Simulation summary

Crystal	Space group	Functional	Remark	ΔH_mix relative to SiS (Cmc21) and GeS (Cmc21) [meV atom⁻¹]
SiGe₃S₄	Cm	r2SCAN+D3(BJ)-ATM	doubtful: it includes the strain energy of another functional's geometry	-0.157
SiGeS₂	Cm	LDA	doubtful: it includes the strain energy of another functional's geometry	11.75